Computed values

NpFeCoP2 [I-4m2], 237Np Mössbauer spectrum by DFT (r2SCAN) -> Np isomer shift relative to NpAl₂ 19 mm/s